Mo (space group Im-3m), complex of an interstitial H atom and a substitutional S_Mo defect, supercell of 108 sites, pair distance 3.76 Å, 1 shared host neighbour, H with 4 neighbouring Mo / PBEsol on rescaled r2SCAN geometries (remark: not checked against measurements) / binding energy (positive for attraction): 0.076 eV
amorphous SiO2 with a surface OH concentration of 4.1 × 10¹⁴ cm⁻², etch step (*O)2SiF2 + HF(g) + NH3(g) → (*O)SiF3 + *OH + NH3(g) (HF breaking the Si-O back bond, with NH3 as the proton's relay; once the site has reacted with 1 HF), initial bond lengths at one Si site: Si–F 1.57 and 1.57 Å, Si–O 1.61 and 1.61 Å, cell area 1.45 nm² / r2SCAN+rVV10 (remark: one patch of a glass that a learned potential made; one site of one small amorphous model; the surface is metastable, as it has a lower form) / ΔE_ZPE for the barrier measured from the adsorbed state: -0.02 eV / ZPE correction to the transition-state energy (vs. separated reactants): 0.18 eV / ZPE correction to the reaction energy (separated reactants → separated products): 0.10 eV
gaseous WBr6, name: tungsten hexabromide / binary-encounter-Bethe (BEB) theory on G0W0 levels//ωB97X-D3(BJ) (remark: not checked against measurements) / electron-impact ionisation rate coefficient for Maxwellian electrons at kT = 2 eV: 1.2e-15 m³/s / electron-impact ionisation rate coefficient for Maxwellian electrons at kT = 3 eV: 9.6e-15 m³/s / electron-impact ionisation rate coefficient for Maxwellian electrons at kT = 5 eV: 5.8e-14 m³/s / electron-impact ionisation rate coefficient for Maxwellian electrons at kT = 10 eV: 2.7e-13 m³/s
AlCu (space group C2/m), F at a vacancy of Cu near Cu on Al's site, replacing one 4i Al atom whose nearest neighbor is Cu at 2.43 Å, cell with β = 125° / LAK + defect scattering theory (remark: not checked against measurements; less reliable, as a host atom has left its site) / Tr(Δρ_0)/(3c) (c → 0): 20.2 μΩ cm per at.%
bare (-111) surface of monoclinic ZrO2, reaction N2H4 → NHNH2* + H* (dissociative adsorption), simulation cell of area 1.33 nm² / r2SCAN+rVV10 (remark: charges from the smooth valence density) / combined Bader charge of the gas-phase-derived atoms at the saddle point: 0.12 e / total atomic charge from Bader analysis of the atoms that came from the gas, products adsorbed: 0.16 e
monoclinic HfO2 (space group P21/c), Sc on Hf's site next to W on Hf's site, in its lowest form at each charge / DD-r2SCAN (remark: the supercell may bias an open shell's anisotropy; not checked against measurements) / rate of change of formation energy with (001) in-plane biaxial tensile strain at charge 0: 96 meV/% / formation energy change per unit tensile strain under [100] uniaxial stress, defect charge 0: 28 meV/%
reaction N2H4* → 2 NH2* on Ru(0001) precovered with 2.9 tmm per nm², 1.02 nm² cell, tmm: trimethylenemethane / rev-vdW-DF2 (remark: this method missed its lab check on clean surfaces' barriers) / E_TS − E_IS, with the adsorbed reactant as initial state: 0.36 eV / reverse activation barrier from the separately adsorbed products: 2.09 eV / ΔE_a,app (covered − clean), with gas-phase reference states: 1.13 eV
amorphous 4:2:3 indium-gallium-zinc oxide, Zn atom (bonded to 4 O; 3.85 Å from the defect) at an O vacancy (charge 0; the missing O was bonded to 1 In, 1 Ga and 1 Zn; nearest metals Ga at 1.7 Å, Zn at 1.9 Å, In at 2.4 Å, Zn at 3.0 Å and Zn at 3.5 Å) / r2SCAN (remark: not checked against measurements; a learned potential made the glass; with the core hole its sign may differ) / initial-state Zn 1s core-level shift (CLS) from the mean Zn binding energy in the defect-free film: 0.11 eV / initial-state Zn 1s core-level shift (CLS) from the same atom's binding energy in the pristine structure: 0.02 eV